Computed values

Compound, Space group, Case, Method, Remark, Result
Na2NiV2O4F6·2H2O, "P21/c, No. 14", -, r²SCAN+U shifted to the HSE06 gap, -, refractive index at long wavelengths 1.76; electronic permittivity 3.09; refractive index at 589 nm 1.80; birefringence at long wavelengths 0.300; birefringence at 589 nm 0.342; Abbe number 24
Ba3Ca2Au2, "C2/m, No. 12", -, DFT-r2SCAN, "metallic, and in good metals electrons carry most of the heat", bulk over shear modulus 1.99; longitudinal sound speed 2.34 km/s; transverse sound speed 1.28 km/s; mean sound speed 1.43 km/s; Debye temperature 124 K; minimum lattice thermal conductivity 0.23 W/(m K)
Y3Ir8In, "R3m, No. 160", -, DFT-r2SCAN, -, resistivity times mean free path along worst axis 15.7 ×10⁻¹⁶ Ω m²
SrPdPtSi2, "I-4m2, No. 119", -, DFT-r2SCAN, -, nearest neighbours (Pd–Si) 2.47 Å; nearest neighbours (Pt–Si) 2.47 Å; nearest neighbours (Sr–Si) 3.30 Å
Y3RuGe3, "C2/m, No. 12", 99Ru Mössbauer spectroscopy, DFT-r2SCAN, -, isomer shift against Ru metal (Ru) -0.42 mm/s; quadrupole coupling (Ru) -0.32 mm/s; field gradient Vzz (Ru) -4.20 ×10²¹ V/m²; field gradient's asymmetry (Ru) 0.70
SrRhP, "P213, No. 198", -, DFT-r2SCAN, -, wavelength (dip in reflectance) 470 nm; reflectance (dip in reflectance) 43 %
Ni3Ir2Ga3, "Cmmm, No. 65", -, DFT-r2SCAN, -, interband ε2 (0.5 eV) 58; interband ε2 (0.75 eV) 48; interband ε2 (1 eV) 39; interband ε2 (1.25 eV) 37; interband ε2 (1.5 eV) 31; interband ε2 (2 eV) 23
RaGaH5, "P21, No. 4", -, DFT-HSE06, -, calculated least direct gap 4.75 eV; calculated band gap with spin-orbit coupling 4.41 eV; calculated least direct gap with spin-orbit coupling 4.73 eV